Computed values

With r2SCAN on HSE06 geometries, we obtain for Si on Al's site next to Zr on Al's site in wurtzite AlN (P63mc) (charge 0, spin 1, about C1 symmetry, nucleus: N with 1 Si at 1.71 Å, 2 Al at 1.86 to 1.92 Å and 1 Zr at 2.18 Å, 2.18 Å from the atom with the most spin) (remark: the sign means little, as η is near 1) a ¹⁴N quadrupole coupling constant e²qQ/h of -1.08 MHz.

Calculations on Ta on Ga's site in wurtzite GaN (P63mc) (charge +1, spin 1/2, about Cs symmetry, nucleus: N with 3 Ga at 1.98 Å and 1 Ta at 2.05 Å, 2.05 Å from the atom with the most spin) with r2SCAN on HSE06 geometries yield a ¹⁴N quadrupole coupling constant e²qQ/h of -0.96 MHz and a net unpaired spin inside the atomic Voronoi polyhedron of 0.048 electrons.